First-principles data

Q: What does PBE+D3(BJ) give for F2 Pb1 S2 Zr1 (P4mm, no. 99)?
A: The theoretical minimum vertical band gap is 1.813 eV.

Task: estimate the HSE06 result for the (112̄0) surface plane of In2 P1 Sb1 (P3m1, no. 156) (4.4-Å-thick slab).
Answer: theoretical minimum vertical band gap 2.274 eV